Within r²SCAN, orthorhombic ScHfRu [No. 38] is found to have a colour CIELAB (L*) of 77, a colour CIELAB (a*) of 3, a colour CIELAB (b*) of 3 and a colour CIELAB (C*) of 4. hexagonal Sc6PdSb2 [No. 189] was studied in r²SCAN, where its colour CIELAB (L*) equals 69, its colour CIELAB (a*) equals 2, its colour CIELAB (b*) equals 3 and its colour CIELAB (C*) equals 4. trigonal LaAu2Ga2Sn [No. 164] was studied in r²SCAN, where its colour CIELAB (L*) equals 85, its colour CIELAB (a*) equals -1, its colour CIELAB (b*) equals 4 and its colour CIELAB (C*) equals 4. cubic Nb6MoRu [No. 200] was studied in r²SCAN, where its colour CIELAB (L*) equals 86, its colour CIELAB (a*) equals -1, its colour CIELAB (b*) equals 2 and its colour CIELAB (C*) equals 2. cubic MgHfCoPt [No. 216] was studied in r²SCAN, where its colour CIELAB (L*) equals 76, its colour CIELAB (a*) equals -4, its colour CIELAB (b*) equals 4 and its colour CIELAB (C*) equals 5. Within r²SCAN, monoclinic Sc2Hf3TaN6 [No. 12] is found to have a colour CIELAB (L*) of 94, a colour CIELAB (a*) of -3, a colour CIELAB (b*) of 12 and a colour CIELAB (C*) of 12. tetragonal CaRh2Sn2 [No. 139] was studied in r²SCAN, where its colour CIELAB (L*) equals 74, its colour CIELAB (a*) equals 3, its colour CIELAB (b*) equals 3 and its colour CIELAB (C*) equals 4. Within r²SCAN, monoclinic Ta2Ni3Pd4 [No. 12] is found to have a colour CIELAB (L*) of 80, a colour CIELAB (a*) of -1, a colour CIELAB (b*) of -1 and a colour CIELAB (C*) of 1. Within r²SCAN, hexagonal Zr6IrAl2 [No. 189] is found to have a colour CIELAB (L*) of 77, a colour CIELAB (a*) of 3, a colour CIELAB (b*) of -2 and a colour CIELAB (C*) of 3. Within r2SCAN+rVV10, La4As2Cl3 [P-3m1] is found to have a colour CIELAB (L*) of 43, a colour CIELAB (a*) of -6, a colour CIELAB (b*) of -15 and a colour CIELAB (C*) of 17. monoclinic MgAg3Zn [No. 15] was studied in r²SCAN, where its colour CIELAB (L*) equals 88, its colour CIELAB (a*) equals 6, its colour CIELAB (b*) equals 8 and its colour CIELAB (C*) equals 10. Within r²SCAN, tetragonal Ca3HfPt4 [No. 123] is found to have a colour CIELAB (L*) of 85, a colour CIELAB (a*) of 0.00, a colour CIELAB (b*) of 15 and a colour CIELAB (C*) of 15.